Calculated properties

* WO₃ in P2₁/c, No. 14, substitutional Al on the W site: DFT-r2SCAN (remark: this charge state isn't settled) nearest-neighbor Al-O distance (charge state +2) 1.72 Å, off-centre displacement of the Al atom at charge +2 0.81 Å, nearest-neighbor Al-O distance (charge state +1) 1.74 Å, off-centre displacement of the Al atom at charge +1 0.70 Å, nearest-neighbor Al-O distance (charge state 0) 1.76 Å, off-centre displacement of the Al atom at charge 0 0.52 Å
* zeta-Nb₂O₅, Al in an interstitial position: DFT-r2SCAN nearest-neighbor Al-O distance (charge state +3) 1.82 Å, nearest-neighbor Al-O distance (charge state +2) 1.83 Å
* HfZrO₄ in Cmmm, No. 65, Al in an interstitial position: DD-RSH-CAM (remark: this charge state isn't settled) nearest-neighbor Al-O distance (charge state +3) 1.78 Å, nearest-neighbor Al-O distance (charge state +2) 1.78 Å, nearest-neighbor Al-O distance (charge state 0) 1.77 Å
* alpha-SnO, Al in an interstitial position: r2SCAN+rVV10 nearest-neighbor Al-O distance (charge state +1) 1.86 Å
* bixbyite In2O3 in Ia-3, Al on In's site, on the 8a site with 6 O neighbours at a mean 2.18 Å: DFT-HSE06 nearest-neighbor Al-O distance (charge state +2) 1.85 Å, off-centre displacement of the Al atom at charge +2 0.22 Å, nearest-neighbor Al-O distance (charge state 0) 1.99 Å, off-centre displacement of the Al atom at charge 0 0.00 Å
* cubic CeO₂, Al in an interstitial position: DFT-HSE06 (remark: this charge state isn't settled) nearest-neighbor Al-O distance (charge state +3) 1.79 Å, nearest-neighbor Al-O distance (charge state +2) 1.79 Å
* ferroelectric LiTaO3 in R3c, Al on Li's site: DFT-r2SCAN (remark: this charge state isn't settled) nearest-neighbor Al-O distance (charge state +1) 1.89 Å, off-centre displacement of the Al atom at charge +1 0.22 Å
* PbZrO₃ in Pbam, No. 55, substitutional Al on the Pb site, at the 4h position with 8 O nearest neighbours, average bond length 2.73 Å: DFT-r2SCAN nearest-neighbor Al-O distance (charge state +1) 1.82 Å, off-centre displacement of the Al atom at charge +1 0.65 Å